Calculated properties

Q: What does DFT-PBEsol give for InAuNiSn (space group P3m1)?
A: The formation enthalpy is -0.24 eV per atom.

Task: estimate the DFT-PBE result for RuCo4Si10 (space group R-3m).
Answer: formation enthalpy -0.43 eV per atom

Q: What does DFT-PBE give for Cd3Se3O10 (space group P21) (remark: doubtful: it includes the strain energy of another functional's geometry)?
A: The formation enthalpy is -0.90 eV per atom.

Task: estimate the DFT-r2SCAN result for In2AlGaSb3As (space group Cm).
Answer: formation enthalpy -0.28 eV per atom

Q: What does DFT-PBE give for Al6P3As2Sb (space group P3m1)?
A: The formation enthalpy is -0.46 eV per atom.

Task: estimate the DFT-PBEsol result for PbZn5S2Se4 (space group Cm).
Answer: formation enthalpy -0.59 eV per atom

Q: What does MACE-MPA-0 (machine-learned potential) give for SrAl2B2Se7 (space group R32)?
A: The formation enthalpy is -0.60 eV per atom.

Q: What does MACE-MPA-0 (machine-learned potential) give for Sc2PbZrO6 (space group R32)?
A: The formation enthalpy is -2.93 eV per atom.

Task: estimate the DFT-PBE result for Hf2Au3In3 (space group Amm2) (remark: doubtful: it includes the strain energy of another functional's geometry).
Answer: formation enthalpy -0.21 eV per atom

Q: What does rSCAN give for CdGeN2 (cadmium germanium nitride) (space group P3m1) (remark: doubtful: it includes the strain energy of another functional's geometry)?
A: The formation enthalpy is 0.22 eV per atom.

Task: estimate the DFT-PBEsol result for TaNbN2 (space group Cm).
Answer: formation enthalpy -0.88 eV per atom

Task: estimate the SCAN result for Cd4SSe3 (space group P3m1).
Answer: formation enthalpy -0.71 eV per atom

Q: What does DFT-PBE give for K2CoSe2 (space group Ibam) (remark: not the ground state; doubtful: it includes the strain energy of another functional's geometry)?
A: The formation enthalpy is -0.78 eV per atom.

Task: estimate the DFT-PBEsol result for TiMoCN (space group R3m).
Answer: formation enthalpy -0.87 eV per atom

Q: What does DFT-PBEsol give for In4P3As (space group Cm)?
A: The formation enthalpy is -0.20 eV per atom.

Task: estimate the optB88-vdW result for WTaSSe3 (space group P3m1) (remark: doubtful: it includes the strain energy of another functional's geometry).
Answer: formation enthalpy -0.76 eV per atom